Simulation summary

Within HSE06, NaScRuH6 (space group F-43m) is found to have a calculated bandgap of 3.86 eV.

Heusler HfPd₂Sn (space group Fm3̄m) was studied in HSE06, where its elastic stiffness coefficient c44 equals 76.29 GPa and its Poisson's ratio (Voigt–Reuss–Hill average) equals 0.429.

Within r2SCAN, Cd4TaNbN6 (space group C2) (remark: without LO-TO splitting) is found to have a top zone-centre optical mode of 776 cm^-1.

Within LDA, Cr₄Ga (space group I4/m) (remark: doubtful: it includes the strain energy of another functional's geometry) is found to have a ΔHf of -0.01 eV atom⁻¹.

TiMnGa (space group I4mm) was studied in PET-OMat-S (machine-learned potential), where its V/N equals 13.8 Å^3/atom.

Within MACE-MPA-0 (machine-learned potential), HfW₂TiSi₄ (space group Pm) (remark: doubtful: it relaxed to a cell whose proportions differ from the given one's by over 8%) is found to have a V/N of 15.0 Å^3/atom.

LaCrSi₂ (space group Cmcm) was studied in PBEsol (remark: not the ground state), where its density of states N(E) averaged over approximately EF ± 0.2 eV equals 0.682 states/eV per atom, its spin polarisation in the vicinity of the Fermi level equals 36.04 %, its modulus of rigidity (Hill average) equals 61.72 GPa, its aggregate Young's modulus Y (VRH) equals 155.3 GPa, its largest local magnetic moment (spin contribution) equals 1.036 μB and its Poisson's ratio (Voigt–Reuss–Hill average) equals 0.259.

Within PBEsol, CsNaPbF₆ (space group P312) is found to have a calculated bandgap of 3.83 eV.

Within rev-vdW-DF2, SrCaGe₂TeS₃ (space group Pm) is found to have a V/N of 25.9 Å^3/atom.

Within PBEsol, Au₃Cu₂In (space group P6̄m2) (with the lattice vectors of Au₃Ag₂In) (remark: without LO-TO splitting) is found to have a top zone-centre optical mode of 156 cm^-1.

Within PBEsol, KNaIn₂IBr₃ (space group Pm) is found to have a calculated bandgap of 2.25 eV.

Zr₃BC₃ (space group P4/mmm) was studied in HISS, where its density of states N(E) averaged over approximately EF ± 0.2 eV equals 0.150 states/eV per atom, its modulus of rigidity (Hill average) equals 155.3 GPa, its aggregate Young's modulus Y (VRH) equals 378.3 GPa, its elastic stiffness coefficient c11 equals 438.9 GPa, its elastic stiffness coefficient c12 equals 134.9 GPa and its elastic stiffness coefficient c13 equals 77.06 GPa.

Within DD-r2SCANH, NaCuC2 (space group P4/mmm) is found to have a calculated bandgap of 2.57 eV.

Mg₄SSe₂Te (space group R3m) was studied in HISS+SOC, where its calculated Eg^dir equals 2.417 eV and its mh* (harmonic average over directions) equals 0.449 m₀.

Within HSE06, Al₃BAs₃Sb (space group P3m1) is found to have a V/N of 22.1 Å^3/atom.

Within PBEsol, MoCu₂ (space group P6/mmm) is found to have an elastic stiffness coefficient c13 of 123.1 GPa, an elastic stiffness coefficient c33 of 453.6 GPa, an elastic stiffness coefficient c44 of 64.19 GPa, a direction-averaged Drude plasma frequency of 5.358 eV, a ħω_p,ab of 4.441 eV and a ⟨ρλ⟩ (orientational average) of 7.907 10⁻¹⁶ Ω m².